DFT results

Formula	Symmetry	Functional	Remark	E_mix (ref. PtS and PdS, both P42/mmc) [meV/atom]
Pd3PtS4	#69	WC	doubtful: it includes the strain energy of another functional's geometry	-0.851